Simulation summary

formula	symmetry	theory	result
TaNb₄C₄	I4/m	r2SCAN	compression modulus 262 GPa
K₃SbSe₃	P2₁3	r²SCAN+rVV10	theoretical VBM–CBM gap 2.6 eV